According to a calculation of effective masses (r2SCAN on HSE06's structure, without spin-orbit coupling), Mg2GeSiN4 [Pmn21] has a splitting between the spin-up and spin-down conduction band minima of 0.00 eV, an energy separation to the next conduction band at the CBM of 1.83 eV, a smallest energy separation to the next band among states near the valence band maximum of 0.15 eV, an effective hole mass m$_{h}$* along the direction of smallest mass of 0.61 m₀, a splitting between the spin-up and spin-down valence band maxima of 0.00 eV and a separation ΔE between the top valence band and the next lower band at the hole band edge of 0.23 eV.

At the a calculation of effective masses (r2SCAN on HSE06's structure, without spin-orbit coupling) level, Mg$_{5}$SeS$_{4}$ [R$\bar{3}$m, #166] shows a splitting between the spin-up and spin-down conduction band minima of 0.00 eV, an energy separation to the next conduction band at the CBM of 1.14 eV, a smallest energy separation to the next band among states near the valence band maximum of 0.00 eV, an effective hole mass m$_{h}$* along the direction of smallest mass of 0.74 m₀, a splitting between the spin-up and spin-down valence band maxima of 0.00 eV and a separation ΔE between the top valence band and the next lower band at the hole band edge of 0.00 eV.

According to a calculation of effective masses (r2SCAN on HSE06's structure, without spin-orbit coupling), CaLa3AlS7 [P63] has a splitting between the spin-up and spin-down conduction band minima of 0.00 eV, an energy separation to the next conduction band at the CBM of 0.22 eV, a smallest energy separation to the next band among states near the valence band maximum of 0.00 eV, an effective hole mass m$_{h}$* along the direction of smallest mass of 1.05 m₀, a m$_{h}$* along the heaviest direction of 1.09 m₀ and a splitting between the spin-up and spin-down valence band maxima of 0.00 eV.

At the a calculation of effective masses (r2SCAN on HSE06's structure, without spin-orbit coupling) level, Mg$_{2}$SnGeN$_{4}$ [Pmn2$_{1}$, #31] shows a splitting between the spin-up and spin-down conduction band minima of 0.00 eV, an energy separation to the next conduction band at the CBM of 2.04 eV, a smallest energy separation to the next band among states near the valence band maximum of 0.02 eV, an effective hole mass m$_{h}$* along the direction of smallest mass of 0.70 m₀, a m$_{h}$* along the heaviest direction of 16.07 m₀ and a splitting between the spin-up and spin-down valence band maxima of 0.00 eV.

According to a calculation of effective masses (r2SCAN on HSE06's structure, without spin-orbit coupling), Ba$_{3}$Al$_{3}$N$_{5}$ (barium aluminum nitride) [P$\bar{1}$, #2] has a splitting between the spin-up and spin-down conduction band minima of 0.00 eV, an energy separation to the next conduction band at the CBM of 0.68 eV, a smallest energy separation to the next band among states near the valence band maximum of 0.06 eV, an effective hole mass m$_{h}$* along the direction of smallest mass of 0.82 m₀, a m$_{h}$* along the heaviest direction of 7.88 m₀ and a splitting between the spin-up and spin-down valence band maxima of 0.00 eV.

According to a calculation of effective masses (r2SCAN on HSE06's structure, without spin-orbit coupling), GaAl7N8 [Cm] has a splitting between the spin-up and spin-down conduction band minima of 0.00 eV, an energy separation to the next conduction band at the CBM of 1.21 eV, a smallest energy separation to the next band among states near the valence band maximum of 0.08 eV, an effective hole mass m$_{h}$* along the direction of smallest mass of 0.44 m₀, a m$_{h}$* along the heaviest direction of 3.47 m₀ and a splitting between the spin-up and spin-down valence band maxima of 0.00 eV.

At the r2SCAN level, K$_{2}$AsP$_{2}$ [Fddd, #70] shows a splitting between the spin-up and spin-down conduction band minima of 0.00 eV, an energy separation to the next conduction band at the CBM of 0.16 eV, a smallest energy separation to the next band among states near the valence band maximum of 0.00 eV, an effective hole mass m$_{h}$* along the direction of smallest mass of 1.90 m₀, a m$_{h}$* along the heaviest direction of 3.59 m₀ and a splitting between the spin-up and spin-down valence band maxima of 0.00 eV.

At the a calculation of effective masses (r2SCAN on HSE06's structure, without spin-orbit coupling) level, CuIn$_{2}$PS$_{2}$ [Cm, #8] shows a splitting between the spin-up and spin-down conduction band minima of 0.00 eV, an energy separation to the next conduction band at the CBM of 2.23 eV, a smallest energy separation to the next band among states near the valence band maximum of 0.03 eV, an effective hole mass m$_{h}$* along the direction of smallest mass of 0.28 m₀, a m$_{h}$* along the heaviest direction of 9.79 m₀ and a splitting between the spin-up and spin-down valence band maxima of 0.00 eV.

According to a calculation of effective masses (r2SCAN on HSE06's structure, without spin-orbit coupling), GaGeO$_{3}$ [P$\bar{3}$1m, #162] has a splitting between the spin-up and spin-down conduction band minima of 0.00 eV, an energy separation to the next conduction band at the CBM of 3.31 eV, a smallest energy separation to the next band among states near the valence band maximum of 0.88 eV, an effective hole mass m$_{h}$* along the direction of smallest mass of 0.47 m₀, a m$_{h}$* along the heaviest direction of 2.00 m₀ and a splitting between the spin-up and spin-down valence band maxima of 0.00 eV.